- RbLiO (No. 62): rev-vdW-DF2 (remark: with a line 67% as strong at 313 cm⁻¹) wavenumber of the most intense Raman band 510.5 1/cm
- Li4FeSi2O7 (Cc): HSE06, on the structure from r2SCAN+U, of the electrons alone, at long wavelengths linear birefringence 0.035, refractive index 1.655
- Y4Ga2O9 (011) surface (No. 14): r2SCAN γ_surf 1.28 J/m^2
- Sm3CuSiS7 (No. 173), element: S, site: S3: the Bethe-Salpeter equation for an X-ray absorption spectrum (on r2SCAN's bands) (remark: at one of S's 3 sites) σ_abs at the first S K-edge XAS peak (BSE) 0.23 Mb
- ZrTaC2 (110) surface (No. 123): r2SCAN vacuum work function 3.38 eV
- Cu2ZnGeTeS3 (010) surface (No. 8): r2SCAN+rVV10 γ_surf 0.67 J/m^2
- akimotoite (MgSiO3) (No. 148): r2SCAN calculated density 3.81 g/cm³, energy above the lowest-energy combination of other phases 111 meV/atom, cohesive energy (E_coh) 5.92 eV per atom [observed: density 3.807 g/cm³ (ilmenite, 298 K)]
- LiSiBO4 (No. 82), gap: HSE06, wavelength: 589, thickness: 500: r2SCAN+rVV10 calculated Kane energy EP of the lowest direct interband transition 2.65 eV
- ZnAlSbTe (No. 25): r2SCAN bulk elastic modulus 51 GPa
- Li3AlH6 (R-3): r2SCAN+rVV10 calculated density 1.04 g/cm³, energy above the lowest-energy combination of other phases -14 meV/atom, cohesive energy (E_coh) 2.61 eV per atom [observed: density 1.02 g/cm³]
- Ba3AlP3 (No. 64): r2SCAN calculated density 4.11 g/cm³, energy above the lowest-energy combination of other phases -38 meV/atom, cohesive energy (E_coh) 4.08 eV per atom
- Lu3MgC (No. 221): r2SCAN maximum local moment m_max 0.19 μB, saturation magnetization 0.10 T, abs((N_↑ − N_↓)/(N_↑ + N_↓)) at EF 35 %
- Ba2UN3 (111) surface (No. 67): r2SCAN γ_surf 0.54 J/m^2
- Pt3Cd2 (No. 83): r2SCAN ΔHf -0.32 eV per atom
- bcc Fe: Meep, on r2SCAN extinction ratio of the wire-grid polariser at a wavelength of 193 nm 5.6 dB, WGP transmittance at 193 nm 20 %
- Mg2HgZnS4 (No. 31): r2SCAN shear elastic modulus 22 GPa, Young's modulus 59 GPa